Computed values

## potassium yttrium diphosphate (space group Cmcm)
DFT-r2SCAN results
volumetric mass density: 3.10 g/cc
E$_{hull}$ (compound itself excluded from the hull): 14 meV/atom
cohesive energy E$_{c}$: 5.78 eV per atom

## Hf$_{3}$Zr$_{2}$N$_{4}$ (space group C2/m)
DFT-PBEsol results
volumetric mass density: 11.12 g/cc
E$_{hull}$ (compound itself excluded from the hull): 20 meV/atom
density of states at the Fermi level: 0.39 per eV per atom

## Cu$_{8}$Mg$_{16}$In$_{7}$MoSe$_{32}$ (space group P1)
r²SCAN+rVV10 results
volumetric mass density: 4.49 g/cc
E$_{hull}$ (compound itself excluded from the hull): 85 meV/atom
cohesive energy E$_{c}$: 3.63 eV per atom
density of states at the Fermi level: 0.00 per eV per atom

## BaLa$_{5}$Te$_{8}$ (space group I$\bar{4}$)
DFT-PBEsol results
volumetric mass density: 6.91 g/cc
E$_{hull}$ (compound itself excluded from the hull): 3 meV/atom
density of states at the Fermi level: 0.63 per eV per atom

## NaCaSc$_{3}$Te$_{6}$ (space group C2)
r²SCAN+rVV10 results
volumetric mass density: 4.82 g/cc
cohesive energy E$_{c}$: 4.33 eV per atom

## LiEu$_{2}$Zn (space group P4/mmm)
r²SCAN+rVV10 results
volumetric mass density: 5.56 g/cc
E$_{hull}$ (compound itself excluded from the hull): 22 meV/atom
cohesive energy E$_{c}$: 2.15 eV per atom
density of states at the Fermi level: 0.90 per eV per atom

## HgBiAs (space group Aem2)
r²SCAN+rVV10 results
volumetric mass density: 10.00 g/cc
E$_{hull}$ (compound itself excluded from the hull): 35 meV/atom
cohesive energy E$_{c}$: 2.11 eV per atom
density of states at the Fermi level: 0.11 per eV per atom

## Ca$_{4}$SiN$_{4}$ (space group P2$_{1}$/c)
DFT-r2SCAN results
volumetric mass density: 3.04 g/cc
E$_{hull}$ (compound itself excluded from the hull): -8 meV/atom
cohesive energy E$_{c}$: 4.83 eV per atom

## Cu$_{2}$VO$_{3}$(PO$_{4}$) (space group Cm)
r²SCAN+U+rVV10 results
volumetric mass density: 4.34 g/cc
E$_{hull}$ (compound itself excluded from the hull): 27 meV/atom

## MgAg₂SiTe₄ (space group I4̄2m)
r²SCAN+rVV10 results
volumetric mass density: 5.25 g/cc
E$_{hull}$ (compound itself excluded from the hull): 30 meV/atom
cohesive energy E$_{c}$: 3.17 eV per atom

## Rb$_{2}$Sn$_{2}$Te$_{3}$ (space group C2/c)
r²SCAN+rVV10 results
volumetric mass density: 4.78 g/cc
E$_{hull}$ (compound itself excluded from the hull): 57 meV/atom
cohesive energy E$_{c}$: 3.00 eV per atom

## PbTiTeO6 (space group P312)
DFT-r2SCAN results
volumetric mass density: 6.27 g/cc
E$_{hull}$ (compound itself excluded from the hull): -23 meV/atom
cohesive energy E$_{c}$: 4.91 eV per atom